Simulation summary

* low-cristobalite SiO2(101) (single-silanol coverage: 4.9 nm⁻²), band of the symmetric C-H stretch of CH3 bonded to N (6 modes per cell) at the reacting site after the step Mg-O-H* + Hf(NMe2)4 → Mg-O-Hf(NMe2)3* + HNMe2 (earlier: MgCp2 binds at O-H and loses Cp as CpH, then H2O replaces the grafted group's Cp with OH, releasing CpH), 1.6 nm² cell: rev-vdW-DF2 (remark: such values missed their lab check in r2SCAN+rVV10; the product may have lower forms) intensity-weighted average harmonic wavenumber 2862 cm^-1